Calculated properties

MACE-MPA-0 (machine-learned potential) run on Ta2LiNaO6 (R3) finished: heat of formation = -2.81 eV/atom
vdW-DF-cx run on AlScLa2O6 (P4/mbm) (remark: doubtful: it includes the strain energy of another functional's geometry) finished: heat of formation = -3.64 eV/atom
GGA-PBE run on VTa4C5 (R-3m) (remark: doubtful: it includes the strain energy of another functional's geometry) finished: heat of formation = -0.58 eV/atom
PET-OMat-S (machine-learned potential) run on ReWTe4 (P-6m2) (remark: doubtful: it includes the strain energy of another functional's geometry) finished: heat of formation = 0.06 eV/atom